| crystal | case | theory | remark | number of broken back bonds in the cell |
|---|---|---|---|---|
| HCl-loaded (1.0 per nm²) GaN(10-10) with one NH₂ bound to each top Ga and one H bound to each top N | surface area of 0.99 nm² per cell | r²SCAN+rVV10 | - | 0 |
| Ge(100)-p(2×2) + 12.5 I/nm², adsorbed on the bare buckled-dimer surface | surface area of 1.28 nm² per cell | r²SCAN+rVV10 | a lower structure may exist; a rebuilt layer, which a real surface needn't reach | 14 |
| rutile GeO₂ with 0.9 substitutions per nm² (2 Br for one O) on its originally clean (110) facet | surface area of 1.07 nm² per cell | r²SCAN+rVV10 | sensitive to the slab's thickness | 0 |